molybdenum disulphide, freestanding sheet, in-plane strain ε_xx = ε_yy = +1.2% by HSE06 => electron affinity 4.20 eV